Relaxed structures from a DFT study of N2 adsorbed on Al-terminated D023-ZrAl3(110)

They can include metastable forms and reference structures, such as a clean host or a free molecule. Learned potentials proposed many of the starting structures, and made any amorphous part.

A slab (Al66N2Zr18), relaxed in rev-vdW-DF2 with the first 48 atoms held:
86
Lattice="12.1265 0 0 -0.2084 12.1247 0 0 0 25" pbc="T T F"
Al 6.063 0 6
Al 0.993 1.01 6
Al 8.05 2.021 6
Al 2.979 3.031 6
Al 10.036 4.042 6
Al 4.966 5.052 6
Al -0.104 6.062 6
Al 6.952 7.073 6
Al 1.882 8.083 6
Al 8.938 9.094 6
Al 3.869 10.104 6
Al 10.925 11.114 6
Al 3.529 0.505 7.417
Zr 10.662 1.439 7.417
Zr 5.437 2.602 7.417
Al 0.444 3.537 7.417
Al 7.502 4.546 7.417
Zr 2.508 5.481 7.417
Zr 9.41 6.644 7.417
Al 4.416 7.579 7.417
Al 11.474 8.588 7.417
Zr 6.481 9.523 7.417
Zr 1.256 10.685 7.417
Al 8.389 11.62 7.417
Al 6.063 0 8.834
Al 0.993 1.01 8.834
Al 8.05 2.021 8.834
Al 2.979 3.031 8.834
Al 10.036 4.042 8.834
Al 4.966 5.052 8.834
Al -0.104 6.062 8.834
Al 6.952 7.073 8.834
Al 1.882 8.083 8.834
Al 8.938 9.094 8.834
Al 3.869 10.104 8.834
Al 10.925 11.114 8.834
Zr 3.451 0.581 10.25
Al 10.584 1.516 10.25
Al 5.515 2.525 10.25
Zr 0.522 3.46 10.25
Zr 7.423 4.623 10.25
Al 2.43 5.558 10.25
Al 9.488 6.567 10.25
Zr 4.495 7.502 10.25
Zr 11.396 8.665 10.25
Al 6.403 9.599 10.25
Al 1.334 10.608 10.25
Zr 8.467 11.543 10.25
Al 8.054 2.015 11.625
Al 10.04 4.043 11.595
Al -0.087 6.064 11.589
Al 1.88 8.065 11.589
Al 3.867 10.1 11.595
Al 5.861 12.12 11.625
Al 0.98 1.012 11.718
Al 2.943 2.995 11.746
Al 5.001 5.089 11.746
Al 6.95 7.086 11.718
Al 8.935 9.13 11.729
Al 10.888 11.117 11.729
Zr 5.46 2.58 12.961
Zr 9.455 6.679 13.031
Zr 1.221 10.639 13.031
Zr 10.629 1.472 13.099
Zr 2.568 5.422 13.138
Zr 6.448 9.555 13.099
Al 3.415 0.5 13.246
Al 7.504 4.66 13.246
Al 0.523 3.453 13.442
Al 4.502 7.501 13.442
Al 11.398 8.663 13.457
Al 8.336 11.673 13.468
Al -0.071 6.059 14.247
Al 1.886 8.05 14.247
Al 10.041 4.112 14.261
Al 3.798 10.098 14.261
Al 5.857 0.07 14.392
Al 7.976 2.226 14.392
Al 1.034 0.986 14.541
Al 6.977 7.032 14.541
Al 8.929 9.14 14.55
Al 10.878 11.123 14.55
Al 3.168 2.884 14.708
Al 5.117 4.866 14.708
N 6.148 1.903 15.039
N 5.125 2.909 15.161

A slab (Al66N2Zr18), relaxed in rev-vdW-DF2 with the first 48 atoms held:
86
Lattice="12.1265 0 0 -0.2084 12.1247 0 0 0 25" pbc="T T F"
Al 6.063 0 6
Al 0.993 1.01 6
Al 8.05 2.021 6
Al 2.979 3.031 6
Al 10.036 4.042 6
Al 4.966 5.052 6
Al -0.104 6.062 6
Al 6.952 7.073 6
Al 1.882 8.083 6
Al 8.938 9.094 6
Al 3.869 10.104 6
Al 10.925 11.114 6
Al 3.529 0.505 7.417
Zr 10.662 1.439 7.417
Zr 5.437 2.602 7.417
Al 0.444 3.537 7.417
Al 7.502 4.546 7.417
Zr 2.508 5.481 7.417
Zr 9.41 6.644 7.417
Al 4.416 7.579 7.417
Al 11.474 8.588 7.417
Zr 6.481 9.523 7.417
Zr 1.256 10.685 7.417
Al 8.389 11.62 7.417
Al 6.063 0 8.834
Al 0.993 1.01 8.834
Al 8.05 2.021 8.834
Al 2.979 3.031 8.834
Al 10.036 4.042 8.834
Al 4.966 5.052 8.834
Al -0.104 6.062 8.834
Al 6.952 7.073 8.834
Al 1.882 8.083 8.834
Al 8.938 9.094 8.834
Al 3.869 10.104 8.834
Al 10.925 11.114 8.834
Zr 3.451 0.581 10.25
Al 10.584 1.516 10.25
Al 5.515 2.525 10.25
Zr 0.522 3.46 10.25
Zr 7.423 4.623 10.25
Al 2.43 5.558 10.25
Al 9.488 6.567 10.25
Zr 4.495 7.502 10.25
Zr 11.396 8.665 10.25
Al 6.403 9.599 10.25
Al 1.334 10.608 10.25
Zr 8.467 11.543 10.25
Al 6.061 -0.001 11.585
Al 8.049 2.018 11.578
Al 10.036 4.042 11.579
Al -0.102 6.066 11.577
Al 1.884 8.084 11.585
Al 3.869 10.104 11.586
Al 1.004 1.026 11.722
Al 2.967 3.018 11.722
Al 4.979 5.065 11.722
Al 6.942 7.057 11.722
Al 8.951 9.105 11.716
Al 10.913 11.103 11.716
Zr 10.649 1.447 13.043
Zr 5.442 2.593 13.048
Zr 2.504 5.489 13.048
Zr 9.424 6.635 13.043
Zr 6.474 9.527 13.048
Zr 1.263 10.681 13.048
Al 3.462 0.569 13.421
Al 0.497 3.482 13.435
Al 7.449 4.6 13.434
Al 4.484 7.514 13.422
Al 11.41 8.657 13.412
Al 8.454 11.55 13.413
Al 8.041 2 14.216
Al -0.095 6.082 14.215
Al 1.889 8.089 14.235
Al 3.869 10.103 14.236
Al 5.849 12.119 14.235
Al 10.037 4.041 14.296
Al 0.997 1.023 14.546
Al 2.969 3.023 14.549
Al 4.977 5.059 14.549
Al 6.949 7.06 14.546
Al 8.948 9.095 14.538
Al 10.916 11.112 14.538
N 10.044 4.04 16.375
N 10.051 4.041 17.489

A slab (Al66N2Zr18), relaxed in rev-vdW-DF2 with the first 48 atoms held:
86
Lattice="12.1265 0 0 -0.2084 12.1247 0 0 0 25" pbc="T T F"
Al 6.063 0 6
Al 0.993 1.01 6
Al 8.05 2.021 6
Al 2.979 3.031 6
Al 10.036 4.042 6
Al 4.966 5.052 6
Al -0.104 6.062 6
Al 6.952 7.073 6
Al 1.882 8.083 6
Al 8.938 9.094 6
Al 3.869 10.104 6
Al 10.925 11.114 6
Al 3.529 0.505 7.417
Zr 10.662 1.439 7.417
Zr 5.437 2.602 7.417
Al 0.444 3.537 7.417
Al 7.502 4.546 7.417
Zr 2.508 5.481 7.417
Zr 9.41 6.644 7.417
Al 4.416 7.579 7.417
Al 11.474 8.588 7.417
Zr 6.481 9.523 7.417
Zr 1.256 10.685 7.417
Al 8.389 11.62 7.417
Al 6.063 0 8.834
Al 0.993 1.01 8.834
Al 8.05 2.021 8.834
Al 2.979 3.031 8.834
Al 10.036 4.042 8.834
Al 4.966 5.052 8.834
Al -0.104 6.062 8.834
Al 6.952 7.073 8.834
Al 1.882 8.083 8.834
Al 8.938 9.094 8.834
Al 3.869 10.104 8.834
Al 10.925 11.114 8.834
Zr 3.451 0.581 10.25
Al 10.584 1.516 10.25
Al 5.515 2.525 10.25
Zr 0.522 3.46 10.25
Zr 7.423 4.623 10.25
Al 2.43 5.558 10.25
Al 9.488 6.567 10.25
Zr 4.495 7.502 10.25
Zr 11.396 8.665 10.25
Al 6.403 9.599 10.25
Al 1.334 10.608 10.25
Zr 8.467 11.543 10.25
Al 6.063 0 11.587
Al 8.05 2.021 11.584
Al 10.036 4.042 11.586
Al -0.104 6.062 11.587
Al 1.882 8.083 11.586
Al 3.868 10.104 11.586
Al 1.006 1.024 11.721
Al 2.966 3.018 11.721
Al 4.978 5.065 11.72
Al 6.939 7.06 11.72
Al 8.951 9.107 11.721
Al 10.912 11.101 11.721
Zr 10.655 1.447 13.048
Zr 5.446 2.594 13.048
Zr 2.5 5.489 13.05
Zr 9.418 6.635 13.049
Zr 6.473 9.531 13.049
Zr 1.264 10.677 13.049
Al 3.466 0.567 13.419
Al 0.507 3.475 13.42
Al 7.439 4.607 13.415
Al 4.479 7.517 13.419
Al 11.411 8.649 13.419
Al 8.453 11.557 13.419
Al 6.063 0 14.238
Al 8.05 2.019 14.232
Al 10.036 4.041 14.237
Al -0.105 6.062 14.238
Al 1.882 8.083 14.237
Al 3.868 10.104 14.237
Al 1.002 1.019 14.543
Al 2.972 3.022 14.544
Al 4.975 5.059 14.54
Al 6.944 7.065 14.537
Al 8.947 9.101 14.543
Al 10.916 11.105 14.543
N 8.129 4.039 17.54
N 7.153 4.529 17.681

A slab (Al66N2Zr18), relaxed in rev-vdW-DF2 with the first 48 atoms held:
86
Lattice="12.1265 0 0 -0.2084 12.1247 0 0 0 25" pbc="T T F"
Al 6.063 0 6
Al 0.993 1.01 6
Al 8.05 2.021 6
Al 2.979 3.031 6
Al 10.036 4.042 6
Al 4.966 5.052 6
Al -0.104 6.062 6
Al 6.952 7.073 6
Al 1.882 8.083 6
Al 8.938 9.094 6
Al 3.869 10.104 6
Al 10.925 11.114 6
Al 3.529 0.505 7.417
Zr 10.662 1.439 7.417
Zr 5.437 2.602 7.417
Al 0.444 3.537 7.417
Al 7.502 4.546 7.417
Zr 2.508 5.481 7.417
Zr 9.41 6.644 7.417
Al 4.416 7.579 7.417
Al 11.474 8.588 7.417
Zr 6.481 9.523 7.417
Zr 1.256 10.685 7.417
Al 8.389 11.62 7.417
Al 6.063 0 8.834
Al 0.993 1.01 8.834
Al 8.05 2.021 8.834
Al 2.979 3.031 8.834
Al 10.036 4.042 8.834
Al 4.966 5.052 8.834
Al -0.104 6.062 8.834
Al 6.952 7.073 8.834
Al 1.882 8.083 8.834
Al 8.938 9.094 8.834
Al 3.869 10.104 8.834
Al 10.925 11.114 8.834
Zr 3.451 0.581 10.25
Al 10.584 1.516 10.25
Al 5.515 2.525 10.25
Zr 0.522 3.46 10.25
Zr 7.423 4.623 10.25
Al 2.43 5.558 10.25
Al 9.488 6.567 10.25
Zr 4.495 7.502 10.25
Zr 11.396 8.665 10.25
Al 6.403 9.599 10.25
Al 1.334 10.608 10.25
Zr 8.467 11.543 10.25
Al 8.041 2.003 11.579
Al 10.032 4.015 11.592
Al 12.011 6.04 11.612
Al 1.855 8.091 11.58
Al 3.871 10.1 11.587
Al 5.846 12.121 11.587
Al 1.016 1.035 11.708
Al 2.968 3.027 11.72
Al 4.975 5.069 11.73
Al 6.952 7.061 11.714
Al 8.961 9.107 11.745
Al 10.939 11.124 11.68
Zr 10.653 1.423 13.022
Zr 5.443 2.581 13.046
Zr 1.309 10.72 13.039
Zr 2.449 5.521 13.061
Zr 9.42 6.622 13.144
Zr 6.479 9.508 13.085
Al 4.466 7.513 13.332
Al 11.591 8.712 13.281
Al 8.453 11.581 13.344
Al 3.463 0.595 13.43
Al 0.499 3.423 13.363
Al 7.405 4.599 13.425
Al 6.071 0 14.246
Al 8.048 2.02 14.231
Al 3.906 10.143 14.246
Al 10.031 3.952 14.255
Al 2.029 8.125 14.253
Al -0.059 5.887 14.412
Al 2.956 3.049 14.549
Al 4.934 5.049 14.539
Al 6.829 7.067 14.536
Al 10.932 11.112 14.497
Al 0.987 1.021 14.553
N 11.023 7.425 14.592
Al 8.799 9.196 14.716
N 9.72 7.609 15.039
